When PtV2Te6 (space group C2/m) is calculated with r2SCAN+D3(BJ), the density of states within about 0.2 eV of the Fermi level is 0.637 states/eV per atom.
When Zn4S3Se (space group P3m1) is calculated with PBEsol, the mean electron mass is 0.15 electron masses.
When LaRhSiP (space group P4/nmm) is calculated with RPA@r2SCAN, the energy of formation is -1.18 eV per atom.
We ran r2SCAN on Rb2LaLuTe4 (space group P2/m) and found that its energy of formation is -1.66 eV per atom.